DFT results

Q: What does rVV10 give for Zr2Hf3SSe9 (No. 8)?
A: The theoretical direct gap Eg,dir is 0.488 eV.

Task: estimate the HSE result for the (0 1 0) face of TiCs2F4Cl2 (No. 12) (slab thickness = 3.4 Å).
Answer: theoretical direct gap Eg,dir 4.948 eV

Q: What does r²SCAN give for the (1 1 0) face of half-Heusler CdNaAs (slab thickness = 9.2 Å)?
A: The theoretical direct gap Eg,dir is 0.586 eV.

Q: What does HSE give for HgCd4S4Te (No. 44)?
A: The theoretical direct gap Eg,dir is 1.096 eV.